First-principles data

* TiCoPtGa (I-4m2, no. 119), under 8 GPa pressure: BLYP density of states N(E) averaged over approximately EF ± 0.2 eV 0.548 states/eV per atom, Fermi-surface average of vF 1.995 10⁵ m/s